Within RPBE, the isolated Nb adatom on Ag(111) at an A step (square microfacet) (remark: the same calculation in r2SCAN+rVV10 missed its lab check on barriers; the adatom is metastable, as it's lower once it enters or rearranges the surface) is found to have a hopping barrier on the upper terrace of 0.041 eV, a hopping barrier along the step's foot of 0.326 eV, a barrier for descending the step by a hop, from its upper edge of 0.637 eV, a Ehrlich-Schwoebel barrier by a hop (descent saddle less terrace saddle) of 0.627 eV, a barrier for descending the step by exchange, from its upper edge of 0.014 eV and a Ehrlich-Schwoebel barrier by exchange (descent saddle less terrace saddle) of 0.003 eV.
Within DFT (PBEsol), Ni/Hf(0001) (single adatom, B step, triangular microfacet) (remark: the same calculation in r2SCAN+rVV10 missed its lab check on barriers) is found to have a hopping barrier on the upper terrace of 0.225 eV, a hopping barrier along the step's foot of 0.107 eV, a barrier for descending the step by a hop, from its upper edge of 1.429 eV, a Ehrlich-Schwoebel barrier by a hop (descent saddle less terrace saddle) of 1.162 eV, a barrier for descending the step by exchange, from its upper edge of 0.558 eV and a Ehrlich-Schwoebel barrier by exchange (descent saddle less terrace saddle) of 0.291 eV.